Computed values

Task: estimate the MS0 result for a thin film exposing the (10-10) face of La2PdAl6 (around 10 Å in thickness, indices relative to the ordered structure's axes, outermost Al exchanged for Ga).
Answer: near-Fermi-level density of states (DOS, window half-width ≈ 0.2 eV) 0.408 states/eV per atom

Task: estimate the vdW-DF3-opt1 result for the point defect B_C in Ti2GaC MAX phase (space group P63/mmc) (substituted fraction x = 1/8).
Answer: near-Fermi-level density of states (DOS, window half-width ≈ 0.4 eV) 0.422 states/eV per atom

Task: estimate the rVV10 result for a sheet of SiSe (space group Cmc21) (1 layer).
Answer: me* 0.49 m_e

Task: estimate the r²SCAN+SOC result for the point defect Sn_As in La2AsSe (space group I41/amd) (substituted fraction x = 1/8) (remark: doubtful: it includes the strain energy of another functional's geometry).
Answer: substitution energy 2.05 eV

Task: estimate the HSE06 result for ordered In0.125Ga0.875P0.125Sb0.875 (space group Cm).
Answer: calculated largest energy gap near the Fermi level 0.726 eV and calculated ε(lowest unoccupied) − ε(highest occupied) 0.726 eV

Task: estimate the PET-OMat-S (machine-learned potential) result for Ba2La2SbAs (space group Cmcm).
Answer: bulk elastic modulus 30 GPa

Q: What does N12 give for CaIn2SnBi2 (space group Pmc21) (remark: doubtful: it includes the strain energy of another functional's geometry)?
A: The ΔHf is -0.20 eV per atom.

Q: What does HISS give for CdI2-type hafnium disulfide?
A: The calculated electronic band gap is 2.25 eV.
Experiment gives HfS2 (P-3m1) a band gap of 1.96 eV.

Task: estimate the r2SCAN result for a neutral P vacancy in Pt4InP (space group P4/mmm) (24-atom cell).
Answer: near-Fermi-level density of states (DOS, window half-width ≈ 0.4 eV) 0.400 states/eV per atom

Q: What does PBEsol give for Ba3TiAl2O9 (space group P-3m1) (remark: doubtful: the average over energy may be far from the value at the Fermi level itself, and can even change the other way)?
A: The near-Fermi-level density of states (DOS, window half-width ≈ 0.4 eV) is 0.704 states/eV per atom.

Task: estimate the r2SCAN result for Mg2Zn2SSeTe2 (space group P-4).
Answer: ΔHf -0.99 eV per atom

Task: estimate the r²SCAN+D3(BJ) result for the point defect S_O (site 4 of 4) in NbVO5 (space group Pnma) (substituted fraction x = 1/20).
Answer: calculated largest energy gap near the Fermi level 1.493 eV and calculated ε(lowest unoccupied) − ε(highest occupied) 1.493 eV

Task: estimate the r2SCAN result for NbWMo2 (space group Immm).
Answer: cell volume per atom 16.2 Å^3/atom

Task: estimate the r2SCAN result for FeCoNi6 (space group Cmcm).
Answer: ΔHf -0.06 eV per atom

Task: estimate the AM05 result for TiPd3Zn2(101) (space group P4/mmm) (11.0 Å thick film).
Answer: near-Fermi-level density of states (DOS, window half-width ≈ 0.2 eV) 0.659 states/eV per atom, spin polarization near EF 3.44 % and highest spin magnetic moment among all atomic sites 0.594 μB

Task: estimate the HSE06 result for the point defect V_Na× in Na2FeSe2 (space group Ibam) (30 atoms per supercell, pure elements as reference) (remark: not the ground state; doubtful: the cells may differ in a second way, such as a distortion that only some of them made, so their differences needn't come from the stated change).
Answer: E_f 1.39 eV

Q: What does WC give for MgNbPt2(110) (space group P4/mmm) (10.1 Å thick film)?
A: The near-Fermi-level density of states (DOS, window half-width ≈ 0.2 eV) is 0.619 states/eV per atom.

Task: estimate the LDA result for Mg5Pd4Ni(110) (space group P4/mmm) (8.5 Å thick film) (remark: doubtful).
Answer: near-Fermi-level density of states (DOS, window half-width ≈ 0.2 eV) 0.388 states/eV per atom

Q: What does r²SCANh give for the point defect Sn_Ge (site 4 of 8) in ordered GeS0.125Se0.75Te0.125 (space group P1) (substituted fraction x = 1/24) (remark: doubtful: it relaxed to a cell whose proportions differ from the given one's by over 8%)?
A: The calculated largest energy gap near the Fermi level is 0.663 eV and the calculated ε(lowest unoccupied) − ε(highest occupied) is 0.663 eV.

Q: What does PBEsol give for the point defect v_V× in V2MoRu (space group P4/mmm) (32 atoms per supercell, pure elements as reference)?
A: The E_f is 3.26 eV.

Q: What does PBEsol give for the (100) surface of Zn3Se2Te (space group I-4m2) (8.2 Å film)?
A: The surface energy γ is 0.36 J/m².

Q: What does PBEsol+SOC give for the (100) surface of PuOs2Si2 (space group I4/mmm) (4.1 Å film)?
A: The surface energy γ is 2.43 J/m².

Q: What does HSE06 give for VW2Si6 (space group I4/mmm)?
A: The near-Fermi-level density of states (DOS, window half-width ≈ 0.4 eV) is 0.205 states/eV per atom.

Q: What does PET-MAD-S 1.6 (machine-learned potential) give for Pd5Al2 (space group C2/c)?
A: The ΔHf is -0.67 eV per atom.